Computed values

bond-order (force field) run on Cd2SeTe in R3m, +2% strain applied along the [0001] axis finished: E_strain = 1.935 meV atom⁻¹, applied uniaxial stress (σ > 0 for tension) = 1.064 GPa